WNb3S7Se (No. 156), -0.5% biaxial strain in the (0001) plane by GFN1-xTB (tight binding) => average volume per atom 16.5 Å3/atom